Calculations on one Ar atom in glassy MgAl2O4 (at one cell's bottleneck, in a ring of 4 Al, 1 Mg and 5 O atoms, centred 1.36 Å from the nearest atom of the undisturbed glass, closest contact Ar to O 2.37 Å) with transition-state theory on r2SCAN+rVV10 (remark: not checked against measurements; a learned potential made the glass; bonds of the glass change; a lower path may be missing; uncertain by an order of magnitude or more; a real film may be far more permeable) yield a log10 P at 25 °C for that cell (dilute-gas permeability P in mol/(m·s·Pa)) of -97.4, a log10 P at 200 °C for that cell (dilute-gas permeability P in mol/(m·s·Pa)) of -66.8 and a log10 P at 400 °C for that cell (dilute-gas permeability P in mol/(m·s·Pa)) of -51.2.
With r²SCAN, we obtain for substitutional nitrogen on the oxygen site (N_{O}) in tetragonal lead(II) titanate [P4mm, #99] (2c Wyckoff site, 2 Ti neighbors, mean distance 1.97 Å) (remark: the spin is unsure) a number of unpaired electrons in the +5 charge state of 0.0.
Calculations on H at the coherent Σ3 (112)[1-10] twin STGB of W (bcc) (interstitial, 1.36 solute atoms/nm²) with PBEsol with spin–orbit coupling + Landauer transport (remark: the same calculation in r2SCAN missed its lab check on pure metals' clean boundaries; may not be converged) yield an excess specific resistance relative to the clean boundary of -0.010 fΩ m², a RA product of 1.18 fΩ m², a mean electron reflection probability of 47.9 % and an area-normalised Landauer conductance, G/A of 0.4071 ×10¹⁵ S/m².
With harmonic transition-state theory on rev-vdW-DF2, we obtain for the reaction SiI* + H* → HI* + Si* on Si-terminated NiSi2(111) precovered with 15.6 Si per nm² (surface cell area 1.15 nm²) (remark: this method missed its lab check on clean surfaces' barriers; the surface itself rearranges; no saddle, and the path may rise further) a log₁₀(k1/s⁻¹), forward step, per site with θ = 1 for each adsorbed reactant, T = 200 °C of -4.2, a log₁₀(k1/s⁻¹), forward step, per site with θ = 1 for each adsorbed reactant, T = 300 °C of -1.2 and a log₁₀(k1/s⁻¹), forward step, per site with θ = 1 for each adsorbed reactant, T = 400 °C of 0.9.
Calculations on the reaction O-H* + (O)2AlMe* → (O)3Al* + CH4 (later ligand exchange; following O-H* + AlMe3 → O-AlMe2* + CH4 and then O-H* + O-AlMe2* → (O)2AlMe* + CH4; the grafted Al is bonded to two O and one OH of the surface) on hydroxylated α-Al2O3(0001) surface (15.3 bridging OH nm⁻²) (1.37 nm² surface cell) with r2SCAN+rVV10 (remark: not checked against measurements) yield a reaction energy including product desorption of 0.15 eV, a reaction energy to separated products at the most favorable site found of -0.01 eV, a reaction energy ΔE before by-product desorption, products adsorbed of -0.07 eV and an E_des (product) of 0.21 eV.
Calculations on an O vacancy near the interface of amorphous La2O3 on amorphous SiO2 (2.2 Å into the amorphous La2O3 from interface 2, at a site bonded to 4 La) with HISS (remark: one site in one model; shallow levels aren't counted; a nearby site is lower; a lower state of another sort isn't counted; a lower structure may be missing) yield a stable charge state q at EF = EV (amorphous La2O3) of 2 e and a thermodynamically stable charge state for EF at the a-La2O3 CBM of 0.00 e.
Calculations on InGaZnO4 (space group R3m) doped with 1.4×10²¹ cm⁻³ Te on 11.1% of the In sites (non-SOC calculation, crystal with distinct Ga and Zn layers, ordered array of charge-neutral dopants, local symmetry Cs, undoped lattice constants from r2SCAN) with r²SCAN (remark: the same calculation in HSE06 missed its lab check; another form is close in energy, and other methods may prefer it) yield a calculated host band gap change from the same number of free electrons alone (jellium countercharge, no dopant atoms) of -0.002 eV, an optical bandgap increase of the undoped host with as many excess electrons in a homogeneous neutralizing background of 1.355 eV, an optical effective mass of the undoped host with the same number of electrons added in a jellium background of 0.465 m_e and an unscreened free-carrier plasma energy of the undoped crystal with as many electrons and a uniform neutralising background of 2.01 eV.
With LAK on r2SCAN geometries, we obtain for an O atom (bonded to 1 In and 2 Ga; 3.55 Å from the defect) at interstitial H (charge -1; as H on metal; nearest metals Ga at 1.5 Å, Ga at 2.5 Å, Ga at 3.0 Å, Ga at 3.1 Å and Ga at 3.3 Å) in amorphous In-Ga mixed oxide with a molar In-to-Ga ratio of 1:2 (remark: such values missed their lab check; a learned potential made the glass; usually not the lowest form at this charge) a ¹⁷O QCC (C_Q) of 5.28 MHz.
Calculations on the hydrogen–scandium complex (H_{i}–Sc_{Ga}) in gallium mononitride (charge +1, atom: Sc with 4 N at 2.04 to 2.15 Å, part of the defect) with r2SCAN ΔSCF (remark: such values missed their lab check, which had only other elements) yield a Sc 2p core-level binding energy shift relative to substitutional Sc on the Ga site in charge state 0 of 1.02 eV, a Sc 2p BE shift due to initial-state effects, relative to the Sc-on-Ga defect at q = 0 of 1.10 eV and a final-state contribution to the Sc 2p core-level shift relative to Sc on the Ga site in charge state 0 of -0.08 eV.
With PBE0-D3(BJ)/SMD//B3LYP-D4, we obtain for water-induced Si–Si bond scission in the Si(SiH3)(OH)2-SiH3 cluster model of silicon in aqueous solution (+4 explicit H2O, pure H2O, direct, no adduct) (remark: this method missed its lab check; the change with temperature is unreliable) a log₁₀(k_TST/s⁻¹) per bond (pure H₂O, 80 °C) of -1.2 and a log₁₀(k_TST/s⁻¹) per bond (pure H₂O, 160 °C) of -0.5.
Calculations on the reaction SbH3(g) → SbH2* + H* (dissociative adsorption) at two neighbouring atoms of a step's edge (bare Si and bare Si) on otherwise H-terminated Si(001)-(2×1) with nonrebonded SB steps (4.73 nm² surface cell) with rev-vdW-DF2//r2SCAN+rVV10 (remark: not checked against measurements) yield an energy of reaction, from isolated reactants to product of -2.68 eV.
Calculations on an O vacancy with extra F near the In-terminated InP(001)/Al2O3 interface (0.1 Å into the amorphous Al2O3 from interface 1, the upper cation-terminated (001) face of InP against Al2O3) with TASK (remark: one site in one model; one charge is only metastable; includes a wider rearrangement of the stack; the same calculation in HSE06 missed its lab check) yield a trap energy ET − EV for the 0/-1 transition, with respect to the InP valence band of 2.04 eV.
With HSE06 ΔSCF on r2SCAN geometries, we obtain for an In atom (with a share of the trapped electrons; neighbours O at 2.08, 2.13, 2.13 and 2.32 Å; H at 2.36 Å; nearest metal Ga at 2.78 Å; 2.23 Å from the defect) at an O vacancy with one H 2.2 Å away (charge -1; as H on metal; the missing O was bonded to 3 In and 1 Ga; the metals nearest to the vacant site are Ga at 1.6 Å, In at 2.2 Å, In at 2.5 Å, In at 2.5 Å and Ga at 3.4 Å) in a-In–Ga–Zn–O with cation ratio In:Ga:Zn = 2:1:2 (remark: not checked against measurements; a learned potential made the glass; it may ionize in a larger cell; metals trap two of the electrons, and in HSE06 such forms are almost never as stable as charge +1; without the cell's charged background, about 0.2 eV higher per unit of positive charge) a ΔEB(In 3d) with respect to the pristine-film In average of -0.19 eV.
Calculations on one Ne atom on free-standing graphene with a divacancy whose 4 rim atoms each carry one H with transition-state theory on r2SCAN+rVV10 (remark: not checked against measurements; rough, by a factor of ten or more; no tunnelling) yield a log10(rate/s⁻¹) for single-pore barrier crossing from the gas (p = 1 bar, T = 25 °C) of -49.4, a log10(A/s⁻¹) for barrier crossing through the sheet, per pore, from the gas at 1 bar and 25 °C of 5.5, a log10(rate/s⁻¹) for single-pore barrier crossing from the gas (p = 1 bar, T = 400 °C) of -18.5 and a log10(A/s⁻¹) for barrier crossing through the sheet, per pore, from the gas at 1 bar and 400 °C of 5.8.
Calculations on an I atom (bonded to Co and Si of the surface) of reacted TiI4 (split into I3Ti (on Co and Si) and I (on Co and Si)) on clean CoSi2(111) surface with Si–Co–Si trilayer termination (surface coverage 0.91 nm⁻²) with PBEsol ΔSCF on r2SCAN+rVV10 geometries (remark: its lab check passed, but had no case like this; other products may be lower) yield an I 3d5/2 BE (vs. EF, one-point calibration to experiment) of 619.54 eV.
With optB88-vdW//rev-vdW-DF2, we obtain for the dissociation of adsorbed H2O2 into adsorbed OOH and H on Ir(111) at an EtCp precoverage of 1.9 nm⁻² (surface cell area 1.61 nm²) (remark: the same calculation in rev-vdW-DF2 missed its lab check on clean surfaces' barriers; it binds differently on the clean surface; the clean surface's cell may differ in width) a transition-state energy relative to that on the clean surface, both referenced to the gas phase of -0.28 eV.
With DD-r2SCAN, we obtain for substitutional bismuth on the lanthanum site (Bi_{La}) in A-type lanthanum sesquioxide (μ_tot(q = +1) = 1 μB, μ_tot(q = 0) = 0 μB) (remark: one charge is never the lowest (negative U); such values missed their lab check) a relaxation energy in charge state +1, from the equilibrium geometry of charge state 0 of 0.84 eV, a HR factor, q = +1, starting at the q = 0 geometry of 22, an effective phonon frequency ħΩ for charge state +1 in the +1/0 configuration coordinate diagram of 32 meV, a relaxation energy in charge state 0, from the equilibrium geometry of charge state +1 of 1.00 eV, a HR factor, q = 0, starting at the q = +1 geometry of 26 and an effective phonon frequency ħΩ for charge state 0 in the +1/0 configuration coordinate diagram of 33 meV.
Calculations on an O atom (bonded to 2 In and 2 Zn at 1.90 to 2.43 Å) in amorphous In-Zn oxide (In:Zn = 1:2) (defect-free, quenched sample 3) with r2SCAN with semicore states (remark: such values missed their lab check; a learned potential made the glass) yield a ¹⁷O QCC (C_Q) of -1.48 MHz.
With one-shot HSE06 on r2SCAN+rVV10 orbitals and geometries, we obtain for a Pca2_1 Hf0.5Zr0.5O2 (001) slab in vacuum (6 cation layers) (polar axis along c, alternating Hf/Zr layers, 3 OH⁻ added to the positive face and 3 H⁺ to the negative face per 1×2 cell (53 Å²)) (remark: not checked against measurements; includes the effect of the field from its faces' net charge; rough, as the bare film leaves this phase) a H2O uptake energy of the bare film, normalised to the number of charge pairs placed on its faces (negative if favourable) of -1.200 eV.
With HISS, we obtain for a Ge dangling bond (backed by three Ge) near the interface of GeO2 on Ge(001) (1.5 Å into the Ge from interface 2, total charge 0, reaction: Ge• + H2 → Ge-H + H) (remark: one path at one site in one model; not checked against measurements) a reaction energy ΔEr with non-interacting reactants and non-interacting products of 1.34 eV.
With HSE06-D3(BJ)//r2SCAN+rVV10 with a ωB97M-V cluster correction, we obtain for the etch step (*O)3Si(OSi(CH3)3) + HF(g) + HF(g) → (*O)2SiF(OSi(CH3)3) + *OH + HF(g) (HF breaking the Si-O back bond, with a second HF as the proton's relay) on amorphous SiO2 carrying 2.1 O-bound trimethylsilyl groups and 2.1 OH on each square nanometer (at the silicon atom originally bound to oxygen at 1.60, 1.60, 1.66 and 1.66 Å, with the 1.66 Å bond being cleaved, 1.45 nm² slab model) (remark: not checked against measurements; one patch of a glass that a learned potential made; one site of one small amorphous model; the reference surface relaxed to a lower form) a ΔE_ads of the co-adsorbed reactant pair (negative if favorable) of -0.89 eV, a net energy change from isolated reactants to isolated products of -0.78 eV and an energy of the adsorbed products relative to the separated reactants of -1.30 eV.
Calculations on the band of the antisymmetric Mo-C stretch of C bonded to three Mo and O (mixed with the skeletal bend at C bonded to three Mo and O; one mode per cell) at the reacting site after the step CoCp(CO)2 → Co(C5H5)(CO)* + CO* on pristine Mo(110) slab (cell area 1.1 nm²) with GGA-PBEsol (remark: not checked against measurements; the product may have lower forms) yield an infrared band strength per cell for out-of-plane polarisation of 0.1 km/mol.
With HSE06 on r2SCAN geometries, we obtain for an In atom (bonded to 5 O; 3.96 Å from the defect) at an O vacancy (charge +2; the missing O was bonded to 3 Ga; nearest metals Ga at 1.7 Å, Ga at 2.3 Å, Ga at 2.3 Å, Ga at 3.4 Å and Ga at 3.6 Å) in amorphous In-Ga-Zn oxide (In:Ga:Zn = 1:4:1) (remark: such values missed their lab check, which had only other elements; a learned potential made the glass) a nuclear quadrupole interaction constant C_Q(¹¹⁵In) of 216 MHz.
Calculations on Na on Cd's site in zinc-blende CdTe [F-43m] (in its lowest form at each charge) with DD-r2SCAN (remark: not checked against measurements) yield a relaxation volume for q = -1, EF at the VBM of 7.3 Å³, an Ω_rel for q = -1 with EF at the conduction-band minimum of -6.1 Å³, a dE_f/dε_∥ ((001) biaxial strain, tension positive, charge state -1, EF = E_VBM) of -13 meV/% and a strain derivative of the defect formation energy under uniaxial tension along [110], charge state -1, Fermi level at the VBM of -6 meV/%.